Calculated properties

Crystal	Symmetry	Case	Method	Remark	Result
BaCaCuBiO5	P4mm, No. 99	-	PBEsol	doubtful	mean density of states in a window of roughly ±0.4 eV centred on E_F 0.240 states/eV per atom
Sc3N2	P-3m1	P substituting for N, 1 in 14	r2SCAN-L	doubtful: it includes the strain energy of another functional's geometry	ΔE_sub 2.49 eV
(110)-oriented NbRuCu surface	I4mm, No. 107	thickness t = 6.8 Å	r2SCAN+D3(BJ)-ATM	-	mean density of states in a window of roughly ±0.2 eV centred on E_F 0.761 states/eV per atom
tungsten trioxide (WO3)	P-42_1m, No. 113	Au on the W site (Au(W)), doped with 25% gold	r2SCAN+rVV10	doubtful	cell spin magnetic moment 1 μ_B; largest local magnetic moment (spin contribution) 0.228 μ_B
Ba4Mg3ZnGe4	Imm2, No. 44	-	rev-vdW-DF2	-	mean density of states in a window of roughly ±0.4 eV centred on E_F 0.325 states/eV per atom
Co3Ag3Cu	R3m	(11-20) surface, 4.0 Å film	r2SCAN	-	vacuum work function 4.25 eV
ScNiSn	Pnma, No. 62	-	LDA	-	mean density of states in a window of roughly ±0.4 eV centred on E_F 0.592 states/eV per atom
MgMnPd6	I4mm, No. 107	neutral Mn antisite on the Mg site (Mn(Mg)), 32 atoms per supercell	r2SCAN	-	average nearest-neighbor outward relaxation at the defect site -0.012 Å; maximum atomic displacement in the host lattice 0.017 Å
NbPtCu	P-6m2	(11-20) surface, 4.3 Å film	r2SCAN	-	mean nearest-neighbour (NN) spacing 2.708 Å; film thickness (nucleus to nucleus) 2.796 Å; shortest interatomic distance 2.707 Å
(11-20)-oriented CuCoS2 surface	R-3m, No. 166	thickness t = 8.3 Å	HSE06	doubtful: it includes the strain energy of another functional's geometry	E_surf 0.87 J m-2
NbV6Mo2	-	(001) film, about 9 Å thick (on the ordered crystal's own axes)	r2SCAN	-	vacuum work function 3.72 eV
(101)-oriented Sc3Co2Zn surface	P4/mmm, No. 123	thickness t = 11.8 Å	vdW-DF	-	vacuum work function 2.88 eV
(111)-oriented Mg6Bi2N surface	Fm-3m, No. 225	thickness t = 10.4 Å	r2SCAN	-	ionization energy 3.48 eV
silicon pyrophosphate (SiP2O7)	P2_1/c, No. 14	neutral vacancy on the O sublattice (V(O)) (site 2 of 4), pure-element reservoirs, 40-atom supercell	r2SCAN+D3(BJ)-ATM	-	formation energy E_f 4.83 eV
ErGa	Cmcm	(100) surface, 4.3 Å film	PBEsol	-	mean nearest-neighbour (NN) spacing 2.658 Å; film thickness (nucleus to nucleus) 2.474 Å; shortest interatomic distance 2.447 Å
Ti2GaN	P63/mmc	(10-10) surface, 5.2 Å film	PBEsol	-	vacuum work function 4.28 eV
BaFe2C2	I4/mmm, No. 139	neutral vacancy on the Ba sublattice (V(Ba)), 25 atoms per supercell	SG4	-	mean density of states in a window of roughly ±0.4 eV centred on E_F 0.705 states/eV per atom
(11-20)-oriented TiTa2Ru4Al surface	R-3m, No. 166	thickness t = 4.3 Å	PET-MAD-S 1.6 (machine-learned potential)	-	E_surf 2.50 J m-2
NaHS	R3m	Te substituting for S, 1 in 12	r2SCAN	-	lattice parameter a 4.488 Å; unit-cell edge length c 9.078 Å; mean nearest-neighbor distance d_NN of the dopant site 1.661 Å; relative change in volume per atom 3.803 %
CoCNO2H5Cl2	C2/c, No. 15	neutral vacancy on the N sublattice (V(N)), 48 atoms per supercell	r2SCAN+rVV10	-	cell spin magnetic moment 11 μ_B; largest local magnetic moment (spin contribution) 2.537 μ_B
TaNi2Al5	I4/mmm	(100) surface, 9.8 Å film	r2SCAN	-	mean density of states in a window of roughly ±0.2 eV centred on E_F 0.325 states/eV per atom
CsH	P63/mmc	(10-10) surface, 14.9 Å film	SCAN+rVV10	-	ionization energy 2.33 eV
MgHf12Al3	P4/mmm, No. 123	neutral vacancy on the Hf sublattice (V(Hf)) (site 2 of 5), pure-element reservoirs, 32-atom supercell	r2SCAN+SOC	doubtful: it includes the strain energy of another functional's geometry	formation energy E_f 2.08 eV
Nb4C2SiSn	P-6m2, No. 187	neutral Si antisite on the C site (Si(C)), pure-element reservoirs, 32-atom supercell	MACE-MPA-0 (machine-learned potential)	-	formation energy E_f 2.08 eV